Computed values

trigonal ordered Ta₀.₇₅Nb₀.₂₅Zn₂ (P3m1) was studied in DFT-r2SCAN, where its theoretical band gap with spin-orbit coupling equals 0.00 eV. Within DFT-r2SCAN, La2CoNi3Sb4 (P-4m2) is found to have a theoretical band gap with spin-orbit coupling of 0.00 eV. Within DFT-r2SCAN, monoclinic Cm(SO₄)(OH) (P2₁/c) is found to have a theoretical band gap with spin-orbit coupling of 3.88 eV. Within DFT-HSE06, orthorhombic Ba₃Bi₅ (Fdd2) is found to have a theoretical band gap with spin-orbit coupling of 0.00 eV. orthorhombic Ir₄Y₁₁Zn₉ (Cmmm) was studied in DFT-r2SCAN, where its theoretical band gap with spin-orbit coupling equals 0.00 eV. orthorhombic AlFeHf (Amm2) was studied in DFT-r2SCAN, where its theoretical band gap with spin-orbit coupling equals 0.00 eV. triclinic FeLi₄O₁₂Te₂V (P1) was studied in DFT-HSE06, where its theoretical band gap with spin-orbit coupling equals 2.73 eV. trigonal Rh₂S₃Sn (P-3m1) was studied in DFT-r2SCAN, where its theoretical band gap with spin-orbit coupling equals 0.00 eV. monoclinic Cu₅Se₂Te₂ (C2/m) was studied in DFT-r2SCAN, where its theoretical band gap with spin-orbit coupling equals 0.00 eV. Within DFT-r2SCAN, La2CrPt3As4 (P-4m2) is found to have a theoretical band gap with spin-orbit coupling of 0.00 eV. tetragonal Au₈GaZn₅ (I-4) was studied in DFT-r2SCAN, where its theoretical band gap with spin-orbit coupling equals 0.00 eV. Within r²SCAN+rVV10, monoclinic BiGeLa₄S₂ (P2/m) is found to have a theoretical band gap with spin-orbit coupling of 0.00 eV.